First-principles data

I incorporated on the As sublattice in tetragonal Al2SbAs (space group P-4m2, no. 115) (ordered alloy, chemical potentials referenced to the elemental phases) was studied in rev-vdW-DF2 with HSE06 band edges (remark: not converged with the cell's size; not checked against measurements), where its defect formation energy E^f for a mid-gap Fermi level equals 1.59 eV and its favored charge state for the Fermi level at the gap center equals 2 e.
Within RPBE//rev-vdW-DF2, the surface reaction NH_ad → H_ad + N_ad on Ru(10-15) in the presence of 8.9 coadsorbed NH per nm² (slab cell with a surface area of 1.35 nm²) (remark: the layer rearranges into a higher form than its reference, and a lower one may exist) is found to have an intrinsic activation energy of the surface step, from the adsorbed reactant of 0.90 eV, an E_TS − E(separately adsorbed products) of 0.89 eV and a transition-state energy relative to that on the clean surface, both referenced to the gas phase of 1.37 eV.
An O atom (bonded to 2 In and 2 Zn; to 1 In and 2 Zn without the defect; 3.88 Å from the defect) at an O vacancy holding one H (charge +1; as H on metal; the missing O was bonded to 1 In and 3 Zn; nearest metals In at 1.8 Å, Zn at 2.1 Å, Zn at 2.2 Å, Zn at 2.2 Å and In at 3.3 Å) in a-In-Zn-O (cation ratio In:Zn = 1:3) was studied in r2SCAN (remark: not checked against measurements; a learned potential made the glass; without the cell's charged background, about 0.2 eV higher per unit of positive charge; with the core hole its sign may differ), where its O 1s binding energy shift in the initial-state approximation, relative to the O mean in the pristine film equals -0.35 eV and its defect-induced initial-state shift in the O 1s binding energy of the same atom equals -0.02 eV.
A Zn atom (bonded to 5 O; to 4 O without the defect; 3.64 Å from the defect) at an O vacancy (charge 0; the missing O was bonded to 2 Ga and 1 Zn; nearest metals Zn at 1.3 Å, Ga at 1.6 Å, Ga at 2.8 Å, Ga at 3.2 Å and Ga at 3.5 Å) in amorphous Ga-Zn oxide (Ga:Zn = 2:1) was studied in r2SCAN (remark: not checked against measurements; a learned potential made the glass; includes a lasting rearrangement of the glass; with the core hole its sign may differ), where its Zn 1s binding energy shift in the initial-state approximation, relative to the Zn mean in the pristine film equals -0.22 eV and its defect-induced initial-state shift in the Zn 1s binding energy of the same atom equals 0.37 eV.
F-doped 2H-WS2 (P63/mmc) with 1% of S sites substituted (3.7×10²⁰ cm⁻³) (bulk layered crystal, periodic neutral dopants, undoped r2SCAN+rVV10 lattice, site symmetry m, no SOC) was studied in r2SCAN on r2SCAN+rVV10 geometries (remark: not checked against measurements; another form is close in energy, and other methods may prefer it), where its energy of the conduction valley at 0.25 along K→H above the CBM, undoped host equals 0.169 eV.
Within HSE06, S on O's site next to interstitial Cu in α-quartz SiO2 (space group P3221) (charge 0, spin 1/2, about C1 symmetry, nucleus: Si with 3 O at 1.63 to 1.66 Å, 1 Cu at 2.26 Å and 1 S at 2.42 Å, 2.26 Å from the atom with the most spin) (remark: this charge is never the stable one; the isotropic part lacks core polarization) is found to have a smallest-magnitude principal value of the ²⁹Si hyperfine tensor of -389 MHz, a ²⁹Si A-tensor principal component of second-largest magnitude of -394 MHz and a silicon-29 hyperfine interaction along the principal axis of strongest coupling of -459 MHz.
a single W adatom on Cu(111) with 0.25 ML Mn substituted into the top layer was studied in transition-state theory on RPBE with PBEsol's prefactor (remark: not checked against measurements; functionals disagree on its spin; the added element's arrangement is assumed), where its rate constant k_hop(25 °C) per path, easiest direction equals 0.062 s⁻¹, its rate constant k_hop(100 °C) per path, easiest direction equals 32 s⁻¹, its rate constant k_hop(250 °C) per path, easiest direction equals 39000 s⁻¹ and its rate constant k_hop(400 °C) per path, easiest direction equals 2e+06 s⁻¹.
Within TASK on r2SCAN geometries, hexagonal ZnO (P63mc) with As substituting for 2.78% of the Zn atoms (1.2×10²¹ cm⁻³) (neutral-dopant supercell, cell held at the pristine r2SCAN lattice, mirror-only site symmetry, spin-orbit coupling omitted) (remark: not checked against measurements; another form is close in energy, and other methods may prefer it) is found to have a height of the Fermi level above the conduction band bottom in the undoped crystal with the same free-electron density and a uniform neutralising background of 1.150 eV.
a metal-ferroelectric-metal stack of (001)-oriented Pca2_1 HfO2 and Si-terminated NiSi2(001) at zero bias (film thickness 8 cation planes, fluorite-structured NiSi2 strained in-plane to match the film, atomically sharp interfaces, single-domain state, P measured from cubic fluorite) was studied in PBEsol on r2SCAN+rVV10 geometries (remark: the same calculation in r2SCAN+rVV10 missed its lab check; the electrode is strained by up to 6.7%; an electrode reconstructed; includes any change in the interface's bonding), where its change in the interfacial barrier E_C − E_F on ferroelectric switching (P away from minus toward the electrode) equals 0.09 eV.
the SiH3CH3* → CH3* + SiH3* step on a mixed Ni/Si-terminated NiSi(111) slab carrying 6.9 co-adsorbed Cl per nm² (slab cell with a surface area of 1.16 nm²) was studied in r2SCAN+rVV10//rev-vdW-DF2 (remark: not checked against measurements; the layer rearranges into a higher form than its reference, and a lower one may exist), where its reaction energy for separately adsorbed reactants and products equals -0.17 eV.
An O atom (bonded to 4 Zn at 1.93 to 2.04 Å) (the higher in coupling of 2 such) in amorphous In-Ga-Zn oxide (In:Ga:Zn = 1:3:6) (defect-free, quenched sample 6) was studied in r2SCAN (remark: such values missed their lab check; a learned potential made the glass), where its C_Q (e²qQ/h) of ¹⁷O equals 2.02 MHz and its η (EFG) equals 0.87.
Within B3LYP-D4/C-PCM, the transition state in the aqueous oxidation of the Si-H bond of SiH2(GeH3)-H (a cluster model of SiGe) by H2SO5 (3 further explicit waters, etchant at 1 mol/L, its parts already together, one-step oxidation; at this point: Si-O forms, H-O forms, Si-H breaks, O-O breaks and 2 H transfers) is found to have a d(Si–H) for the bond to the leaving group of 1.595 Å, an imaginary-mode frequency ν_i (magnitude) of 785 cm-1, a forming Si–O bond distance of 2.931 Å and an angle of the bond being formed to the leaving-group bond of 8 deg.
Within HSE06-D3(BJ)//r2SCAN+rVV10, the reaction Ga* + 3 F* + 3 HNMe2(g) → Ga(NMe2)3(g) + 3 HF(g) at the added Ga atom (originally bonded to 6 F) on GaF3(01-12) plus one GaF3 unit (2.01 nm² slab cell) (remark: r2SCAN+rVV10 missed its lab check on which materials etch) is found to have an energy change of the overall reaction per etched atom of 3.84 eV.
a bilayer of HfSSe (S-Hf-Se from the bottom) on GaSe in AbbA BcA stacking (sites lettered from the bottom, anions in capitals, strained to a common lattice) was studied in r2SCAN+rVV10 (remark: not checked against measurements), where its vacuum-aligned VBM (upper-side vacuum as zero, at 0.17 of the Γ-to-K path) equals -6.081 eV, its layer 1 contribution to the VBM (layers counted from the bottom) equals 88 %, its layer 2 contribution to the VBM (layers counted from the bottom) equals 12 %, its CBM at M vs. vacuum (top surface) equals -5.010 eV, its proportion of the conduction-band-edge state localised in layer 1 from the bottom equals 1 % and its proportion of the conduction-band-edge state localised in layer 2 from the bottom equals 99 %.
One Kr atom in Y2Si2O7 in non-crystalline form (at one cell's bottleneck, in a ring of 4 Y, 2 Si and 6 O atoms, centred 1.39 Å from the nearest atom of the undisturbed glass, closest contact Kr to O 2.71 Å, at the transition state) was studied in r2SCAN+rVV10 (remark: a learned potential made the glass; bonds of the glass change; a lower path may be missing), where its QTAIM charge of Kr equals 0.02 e, its maximum displacement d_max of any glass atom equals 1.40 Å and its energy cost of deforming the glass equals 3.85 eV.
gaseous SiH3(CH2tBu) (name: (neopentyl)silane) was studied in binary-encounter-Bethe (BEB) theory on G0W0 levels//ωB97X-D3(BJ) (remark: not checked against measurements), where its electron-impact ionisation rate coefficient for Maxwellian electrons at kT = 2 eV equals 3.1e-16 m³/s, its electron-impact ionisation rate coefficient for Maxwellian electrons at kT = 3 eV equals 3.1e-15 m³/s, its electron-impact ionisation rate coefficient for Maxwellian electrons at kT = 5 eV equals 2.3e-14 m³/s and its electron-impact ionisation rate coefficient for Maxwellian electrons at kT = 10 eV equals 1.3e-13 m³/s.